Compound  Symmetry  System  Theory  Remark  Result
W3V2O14  Pmmn, #59  -  r²SCAN+U  -  calculated minimum direct energy gap 1.80 eV
OsRu3Si4(12-32) slab  R3, #146  -  r2SCAN meta-GGA  may be polar  γ_surf 2.52 J/m^2
Cu2SiO3  Pmmn  -  r²SCAN+U+rVV10  -  net spin moment 0.00 μB/atom
WUO6  P4, #75  -  r²SCAN+U  -  density 6.87 g/cm^3; formation energy with respect to competing phases 33 meV atom⁻¹
KTlSe  P3m1  -  r²SCAN+rVV10  -  volume 33.7 Å^3/atom
Re2CrMgLi2B6P12  Cm, #8  -  r2SCAN meta-GGA  -  volume 13.5 Å^3/atom
TiIn2S5  P-1, #2  -  G0W0 from r²SCAN  -  G0W0 onset energy for rapid impact ionization by hot holes 3.0 eV; one-shot GW lifetime of electrons 15 eV above the bottom of the conduction band 0.54 fs; calculated G0W0 band gap used for the impact ionization rates 1.62 eV
NbTlI3Br2Cl(021) slab  P1, #1  -  r²SCAN+rVV10  -  γ_surf 0.17 J/m^2
Ge4Si5O18  C2  (001) surface  r2SCAN meta-GGA  -  E_vac − E_VBM 8.88 eV
TiBiSe2  R-3m, #166  -  r²SCAN+rVV10  -  elastic shear modulus 20 GPa; E 54 GPa
Mo3Ta2  I4/mmm, #139  spin-orbit: if heavy  the bands' velocities (r²SCAN, with PBEsol's spin-orbit correction)  -  bare plasma frequency from the r2SCAN functional, after any correction for spin-orbit effects 6.84 eV
Nb2CN  P63/mmc  spin-orbit: if heavy  anisotropic Eliashberg theory in r²SCAN  -  superconducting transition temperature from anisotropic Eliashberg theory in r2SCAN, including any correction for spin-orbit coupling 6.8 K